Simulation summary

| formula | space group | method | result |
|---|---|---|---|
| Hf$_{2}$Nb$_{4}$C$_{3}$S$_{3}$ | C2/c | r²SCAN | average Bader volume of Hf 11.7 Å³; average Bader volume of Nb 12.6 Å³; average Bader volume of C 12.4 Å³; average Bader volume of S 19.7 Å³ |
| ordered SrMg$_{0.5}$Zn$_{1.5}$Cu$_{2}$ | P$\bar{4}$m2 | r²SCAN | average Bader volume of Sr 19.2 Å³; average Bader volume of Mg 8.4 Å³; average Bader volume of Cu 22.0 Å³; average Bader volume of Zn 19.9 Å³ |
| BaPdAl$_{3}$ | I4mm | r²SCAN | average Bader volume of Ba 25.6 Å³; average Bader volume of Pd 31.7 Å³; average Bader volume of Al 18.3 Å³ |
| KZnInSe$_{3}$ | P2$_{1}$/m | r2SCAN+rVV10 | average Bader volume of K 21.5 Å³; average Bader volume of Zn 13.6 Å³; average Bader volume of In 17.0 Å³; average Bader volume of Se 35.0 Å³ |
| Y$_{2}$Co$_{14}$Ga$_{3}$ | R3m | r²SCAN | average Bader volume of Y 14.4 Å³; average Bader volume of Co 12.6 Å³; average Bader volume of Ga 14.8 Å³ |
| AgZn2In2 | C2/c | r²SCAN | average Bader volume of Ag 20.1 Å³; average Bader volume of Zn 17.4 Å³; average Bader volume of In 23.1 Å³ |
| CaMgCu$_{17}$ | R3m | r²SCAN | average Bader volume of Ca 12.7 Å³; average Bader volume of Mg 6.7 Å³; average Bader volume of Cu 13.6 Å³ |
| Ra$_{3}$SrBi$_{2}$O$_{9}$ | P$\bar{3}$m1 | r²SCAN | average Bader volume of Ra 27.4 Å³; average Bader volume of Sr 14.9 Å³; average Bader volume of Bi 12.5 Å³; average Bader volume of O 14.9 Å³ |
| K$_{3}$SiPo$_{3}$ | C2/m | r2SCAN+rVV10 | average Bader volume of K 24.2 Å³; average Bader volume of Si 19.5 Å³; average Bader volume of Po 59.8 Å³ |
| Ba$_{2}$CaAuO$_{6}$ | Fm$\bar{3}$m | r²SCAN | average Bader volume of Ba 23.1 Å³; average Bader volume of Ca 10.5 Å³; average Bader volume of Au 11.2 Å³; average Bader volume of O 13.5 Å³ |
| HfRu$_{2}$IrB | P4/mmm | r²SCAN | average Bader volume of Hf 12.4 Å³; average Bader volume of Ru 16.0 Å³; average Bader volume of Ir 18.5 Å³; average Bader volume of B 5.8 Å³ |
| Ba$_{2}$Ag$_{3}$In | Cm | r²SCAN | average Bader volume of Ba 29.1 Å³; average Bader volume of Ag 28.9 Å³; average Bader volume of In 30.5 Å³ |
| HfNi$_{7}$ | Fm$\bar{3}$m | r²SCAN | average Bader volume of Hf 11.6 Å³; average Bader volume of Ni 11.6 Å³ |
| Ni$_{4}$BP | C2/c | r²SCAN | average Bader volume of Ni 9.9 Å³; average Bader volume of B 6.7 Å³; average Bader volume of P 12.6 Å³ |
| orthorhombic Zr$_{7}$Ni$_{10}$ | Cmce | r²SCAN | average Bader volume of Zr 13.7 Å³; average Bader volume of Ni 16.1 Å³ |
| Mo$_{3}$Al$_{2}$Ge$_{4}$ | C2 | r²SCAN | average Bader volume of Mo 17.7 Å³; average Bader volume of Al 7.5 Å³; average Bader volume of Ge 16.6 Å³ |
| P$_{2}$N$_{7}$H$_{12}$Cl | P$\bar{1}$ | r2SCAN+rVV10 | average Bader volume of P 3.4 Å³; average Bader volume of N 17.6 Å³; average Bader volume of H 3.3 Å³; average Bader volume of Cl 33.1 Å³ |
| SrSi(BO3)2 | R-3 | r²SCAN | average Bader volume of Sr 16.4 Å³; average Bader volume of Si 2.5 Å³; average Bader volume of B 1.5 Å³; average Bader volume of O 13.3 Å³ |
| Al$_{2}$B$_{12}$H$_{12}$ | Fm$\bar{3}$ | r²SCAN | average Bader volume of Al 25.9 Å³; average Bader volume of B 6.6 Å³; average Bader volume of H 10.6 Å³ |
| LaHf2Zn9 | R-3m | r²SCAN | average Bader volume of La 21.7 Å³; average Bader volume of Hf 17.2 Å³; average Bader volume of Zn 16.2 Å³ |
| Ti6Ir5Pd | C2/m | r²SCAN | average Bader volume of Ti 9.2 Å³; average Bader volume of Ir 21.2 Å³; average Bader volume of Pd 18.2 Å³ |
| LaCoF$_{7}$ | P2$_{1}$/c | r2SCAN+U | average Bader volume of La 17.7 Å³; average Bader volume of Co 6.1 Å³; average Bader volume of F 14.4 Å³ |
| La$_{2}$Rh$_{3}$SnGe$_{4}$ | P$\bar{4}$m2 | r²SCAN | average Bader volume of La 21.5 Å³; average Bader volume of Rh 20.6 Å³; average Bader volume of Sn 21.6 Å³; average Bader volume of Ge 17.8 Å³ |
| Ag$_{2}$PbNpI$_{8}$ | P$\bar{1}$ | r2SCAN+U | average Bader volume of Ag 25.0 Å³; average Bader volume of Pb 27.6 Å³; average Bader volume of Np 21.6 Å³; average Bader volume of I 49.9 Å³ |
| GdYO$_{2}$Se | P3m1 | r²SCAN | average Bader volume of Gd 15.3 Å³; average Bader volume of Y 13.4 Å³; average Bader volume of O 14.7 Å³; average Bader volume of Se 30.3 Å³ |
| K2MgTe2 | Ibam | r2SCAN+rVV10 | average Bader volume of K 24.2 Å³; average Bader volume of Mg 7.2 Å³; average Bader volume of Te 64.4 Å³ |
| VNi$_{4}$Zn | C2/m | r²SCAN | average Bader volume of V 9.6 Å³; average Bader volume of Ni 11.6 Å³; average Bader volume of Zn 10.8 Å³ |
| SrMnO$_{2}$Br | Cmcm | r2SCAN+U | average Bader volume of Sr 18.0 Å³; average Bader volume of Mn 11.2 Å³; average Bader volume of O 15.0 Å³; average Bader volume of Br 38.9 Å³ |
| CsSmSiS4 | P212121 | r2SCAN+rVV10 | average Bader volume of Cs 38.1 Å³; average Bader volume of Sm 17.8 Å³; average Bader volume of Si 5.4 Å³; average Bader volume of S 31.8 Å³ |
| Y$_{2}$PtSi$_{2}$ | P4/mbm | r²SCAN | average Bader volume of Y 15.5 Å³; average Bader volume of Pt 27.2 Å³; average Bader volume of Si 18.8 Å³ |
| La2AuO4 | I4/mmm | r²SCAN | average Bader volume of La 18.3 Å³; average Bader volume of Au 19.6 Å³; average Bader volume of O 13.0 Å³ |
| MgV$_{4}$O$_{9}$ | P4/n | r2SCAN+U | average Bader volume of Mg 5.2 Å³; average Bader volume of V 7.9 Å³; average Bader volume of O 13.8 Å³ |